Computed values

[MACE-MPA-0 (machine-learned potential)] AuSrSbTe3 in P21/m, no. 11: formation energy = -0.6 eV/atom
[r²SCAN] intermetallic BaCaZn in C2/m, no. 12: formation energy = -0.1 eV/atom
[GGA-PBEsol] intermetallic HfTiCu in P4/nmm, no. 129: formation energy = -0.1 eV/atom
[GGA-PBEsol] ScMnFeB2 (scandium manganese iron boride) in I-4m2, no. 119: formation energy = -0.6 eV/atom
[r²SCAN+D3(BJ)] HfSe5 (hafnium selenide) in Cmcm, no. 63, free-standing 2D crystal, number of layers: 1: formation energy = -0.7 eV/atom
[HSE] intermetallic MoPd7 in I4/mmm, no. 139 (remark: doubtful: it includes the strain energy of another functional's geometry): formation energy = -0.1 eV/atom
[BEEF-vdW] intermetallic Mg3Y4Bi in R-3m, no. 166 (remark: doubtful: it includes the strain energy of another functional's geometry): formation energy = -0.2 eV/atom
[GGA-PBEsol] intermetallic FeIrPt6 in I4/mmm, no. 139: formation energy = -0.1 eV/atom
[mBEEF] BaSrPd2P2 (barium strontium palladium phosphide) in P-3m1, no. 164 (remark: doubtful: it includes the strain energy of another functional's geometry): formation energy = -1.1 eV/atom
[HSE] intermetallic RhCu2In in I-4m2, no. 119 (remark: doubtful: it includes the strain energy of another functional's geometry): formation energy = -0.2 eV/atom
[GGA-PBEsol] intermetallic Ru4Co3Au2 in Fmm2, no. 42 (remark: not the ground state): formation energy = 0.3 eV/atom
[GGA-PBEsol] BaSr5Sn2Te8 (barium strontium tin telluride) in Amm2, no. 38: formation energy = -1.3 eV/atom